DFT results

Rb2LiGaBi2 [Ibam] by r²SCAN+rVV10 → formation energy -0.50 eV/atom
AlMnTi2 [P4/mmm, no. 123] by r²SCAN → average atomic basin volume of titanium from Bader analysis 11.0 Å^3, average atomic basin volume of manganese from Bader analysis 17.1 Å^3, average atomic basin volume of aluminum from Bader analysis 18.9 Å^3
RbSO3F [Pnma, no. 62] by r²SCAN → electron DOS effective mass 0.56 mₑ, effective conduction band density of states (300 K) 1.1e+19 per cm³, CB1–CB2 separation 1.41 eV, hole mass 18 mₑ, hole density-of-states effective mass 18 mₑ, effective valence band density of states (300 K) 2e+21 per cm³
PtTmGe2 [Immm, no. 71] by r²SCAN → absorption cross section per unit volume of a small sphere in water from 400 to 700 nm 12 μm²/μm³, absorption cross section per unit volume of a small sphere in water from 700 to 1350 nm 5.9 μm²/μm³
ZnPd6Ti5 [Immm, no. 71] by r²SCAN → average atomic basin volume of titanium from Bader analysis 10.6 Å^3, average atomic basin volume of palladium from Bader analysis 19.5 Å^3, average atomic basin volume of zinc from Bader analysis 12.5 Å^3
CuBiBaSe3 [P2_1/m, no. 11] by r²SCAN+rVV10 → effective mass of electrons 0.34 mₑ
TiU2Rb2Se6 [C2/m, no. 12] by r²SCAN+rVV10 → m(U) 2.28 μ_B, m(Ti) 1.04 μ_B
C16H10Br12 [P-1, no. 2] by r²SCAN+rVV10 → closest C–H contact distance 1.08 Å, C–C nearest-neighbor distance 1.34 Å, closest C–Br contact distance 1.86 Å
GaPtSm [Pnma, no. 62] by r²SCAN → 4p orbital population per Ga atom (occupied states) 2.2, barycentre of the filled part of the Ga 4p band referenced to the Fermi energy -2.82 eV
In2Ni9Fe [P4/mmm, no. 123] by r²SCAN → density of states at the Fermi level 0.54 per eV per atom
LaCu2GaSi [P4/nmm] by r²SCAN → closest Cu–Si contact distance 2.39 Å, closest Cu–Ga contact distance 2.51 Å, closest La–Si contact distance 3.18 Å
MoV3 [Fm-3m, no. 225] by r²SCAN → interband ε2 at 0.5 eV 139, interband ε2 at 0.75 eV 77, interband ε2 at 1 eV 32, interband ε2 at 1.25 eV 23, interband ε2 at 1.5 eV 24, interband ε2 at 2 eV 27